K₂Cu₂Te₅ [Cmcm] / r2SCAN+rVV10 / mass density: 5.37 g/cc / decomposition energy ΔEd (compound minus competing phases): 7 meV/atom / atomization energy per atom: 3.02 eV per atom / total DOS at the Fermi energy: 0.07 per eV per atom
Ta₃BN₂ [Immm] / r²SCAN / net spin moment: 0.00 μB/atom